First-principles data

La$_{2}$Pd$_{3}$CuP$_{4}$ (P$\bar{4}$m2, No. 115) by r2SCAN => elastic constant C$_{11}$ 181 GPa, elastic constant C$_{12}$ 97.2 GPa, elastic constant C$_{13}$ 95.4 GPa, elastic constant C$_{33}$ 192 GPa, elastic constant C$_{44}$ 57.9 GPa, elastic constant C$_{66}$ 35.6 GPa
Ga$_{2}$TeSe$_{4}$ (I4/m, No. 87) by r²SCAN+rVV10 => elastic constant C$_{16}$ -4.8 GPa
Ni$_{4}$CoO$_{8}$ (C2/m, No. 12) by r²SCAN+U => elastic constant C$_{44}$ 49.1 GPa, elastic constant C$_{55}$ 45.8 GPa, elastic constant C$_{66}$ 114 GPa, elastic constant C$_{15}$ 3.4 GPa, elastic constant C$_{25}$ -3.8 GPa, elastic constant C$_{35}$ 1.2 GPa
C$_{8}$H$_{9}$NO$_{2}$S (P$\bar{1}$, No. 2) by r²SCAN+rVV10 => elastic constant C$_{44}$ 11.1 GPa, elastic constant C$_{55}$ 9.0 GPa, elastic constant C$_{66}$ 7.5 GPa, elastic constant C$_{14}$ -3.6 GPa, elastic constant C$_{15}$ 8.7 GPa, elastic constant C$_{16}$ 1.5 GPa